Calculated properties

## amorphous GaZnO_x (Ga/Zn = 1/1), Ga atom (bonded to 5 O; 2.66 Å from the defect) at interstitial H (charge -1; as a hydroxyl; nearest metals Zn at 2.4 Å, Zn at 2.5 Å, Ga at 2.6 Å, Ga at 2.7 Å and Zn at 2.7 Å)
r²SCAN results
remark: such values missed their lab check; a learned potential made the glass; metals trap two of the electrons; includes a lasting rearrangement of the glass
C_Q(⁷¹Ga): 11.9 MHz
quadrupolar asymmetry: 0.16